First-principles data

We ran r2SCAN+rVV10 with HSE06 band edges on a Ta (111) (Im-3m)/RbDyS2 (0001) (R-3m) Schottky contact (remark: this method failed a lab check: a barrier's change between two metals on one substrate; 4f levels left out) and found that its Schottky barrier to the conduction band is 2.84 eV and its Schottky barrier to the valence band is 0.304 eV.
We ran r2SCAN+rVV10 with HSE06 band edges on Im-3m Mo(110) on P21/c SrNb2O6(010) (remark: this method failed a lab check: a barrier's change between two metals on one substrate) and found that its Schottky barrier to the conduction band is 0.283 eV and its Schottky barrier to the valence band is 4.23 eV.
When a Co (110) (Fm-3m)/AlGaN2 (100) (Pmc21) [wurtzite (11-20)] Schottky contact, coincidence cell 2 is calculated with r2SCAN+rVV10 with HSE06 band edges (remark: this method failed a lab check: a barrier's change between two metals on one substrate), the Schottky barrier to the conduction band is 1.98 eV and the Schottky barrier to the valence band is 2.41 eV.
We ran r2SCAN+rVV10 with HSE06 band edges on a Co (0001) (P63/mmc)/CaO2H2 (0001) (P-3m1) Schottky contact (remark: this method failed a lab check: a barrier's change between two metals on one substrate) and found that its Schottky barrier to the conduction band is 4.34 eV and its Schottky barrier to the valence band is 1.80 eV.
When a WC (10-10) (P-6m2)/Y2SiO5 (10-1) (C2/c) Schottky contact is calculated with r2SCAN+rVV10 with HSE06 band edges (remark: this method failed a lab check: a barrier's change between two metals on one substrate), the Schottky barrier to the conduction band is 3.30 eV and the Schottky barrier to the valence band is 3.26 eV.
We ran r2SCAN+rVV10 with HSE06 band edges on P21/c Pd7Se2(001) on P63mc ZnO(11-20) (remark: this method failed a lab check: a barrier's change between two metals on one substrate) and found that its Schottky barrier to the conduction band is 0.601 eV and its Schottky barrier to the valence band is 1.92 eV.
When an Ag (100) (Fm-3m)/SrHBr (001) (P4/nmm) Schottky contact is calculated with r2SCAN+rVV10 with HSE06 band edges (remark: this method failed a lab check: a barrier's change between two metals on one substrate), the Schottky barrier to the conduction band is 1.73 eV and the Schottky barrier to the valence band is 3.04 eV.
We ran r2SCAN+rVV10 with HSE06 band edges on a Re (0001) (P63/mmc)/BeSe (111)A (F-43m) Schottky contact (remark: this method failed a lab check: a barrier's change between two metals on one substrate) and found that its Schottky barrier to the conduction band is 1.35 eV and its Schottky barrier to the valence band is 1.99 eV.
When monolayer WS2 on Bi(0001) is calculated with r2SCAN+rVV10 with HSE06 band edges (remark: this method failed a lab check: a barrier's change between two contacts, against spectra), the Schottky barrier to the conduction band is 0.352 eV and the Schottky barrier to the valence band is 1.71 eV.
When an Ir (110) (Fm-3m)/Li3P (10-10) (P63/mmc) Schottky contact, coincidence cell 3 is calculated with r2SCAN+rVV10 with HSE06 band edges (remark: this method failed a lab check: a barrier's change between two metals on one substrate), the Schottky barrier to the conduction band is -0.184 eV and the Schottky barrier to the valence band is 1.47 eV.
We ran r2SCAN+rVV10 with HSE06 band edges on an Au (110) (Fm-3m)/Bi12GeO20 (110) (I23) Schottky contact (remark: this method failed a lab check: a barrier's change between two metals on one substrate) and found that its Schottky barrier to the conduction band is 0.956 eV and its Schottky barrier to the valence band is 2.41 eV.
When a Co2FeAl (110) (Fm-3m)/GaN (110) (F-43m) Schottky contact is calculated with r2SCAN+rVV10 with HSE06 band edges (remark: this method failed a lab check: a barrier's change between two metals on one substrate), the Schottky barrier to the conduction band is 0.942 eV and the Schottky barrier to the valence band is 2.06 eV.
When a Ta2C (0001) (P-3m1)/MoTe2 (0001) (P63/mmc) Schottky contact is calculated with r2SCAN+rVV10 with HSE06 band edges (remark: this method failed a lab check: a barrier's change between two metals on one substrate), the Schottky barrier to the conduction band is 0.411 eV and the Schottky barrier to the valence band is 0.798 eV.
We ran r2SCAN with HSE06 band edges on Mg on AlGaSb2(001) (remark: this method failed a lab check: a barrier's change between two contacts on one III–V crystal; this method failed a lab check: a barrier's change between two nitrides or other such compounds on Si or Ge) and found that its Schottky barrier to the conduction band is 0.299 eV and its Schottky barrier to the valence band is 0.549 eV.
When a SrRuO3 (010) (Pnma)/SrTiO3 (100) (Pm-3m) Schottky contact is calculated with r2SCAN+rVV10 with HSE06 band edges (remark: this method failed a lab check: a barrier's change between two metals on one substrate), the Schottky barrier to the conduction band is 0.998 eV and the Schottky barrier to the valence band is 2.34 eV. Measurements on SrRuO3 on SrTiO3 find a Schottky barrier for electrons of 1.47 eV ((001) face, 298 K, n-type, 0.01 wt% Nb-doped, internal photoemission).
When an YSe (100) (Fm-3m)/InSb (100) (F-43m) Schottky contact is calculated with r2SCAN+rVV10 with HSE06 band edges (remark: this method failed a lab check: a barrier's change between two metals on one substrate), the Schottky barrier to the conduction band is -0.104 eV and the Schottky barrier to the valence band is 0.192 eV.